{"formula": "intermetallic RhGaAl4", "sg": "I41/amd", "xc": "DFT-r2SCAN", "bandwidth of hyperbolic dispersion [eV]": 0.00, "mean imaginary part of the interband dielectric function from 800 to 2500 nm": 31}
{"formula": "CaHf2N3", "sg": "Immm", "xc": "DFT-r2SCAN", "bandwidth of hyperbolic dispersion [eV]": 0.00, "mean imaginary part of the interband dielectric function from 800 to 2500 nm": 6.1}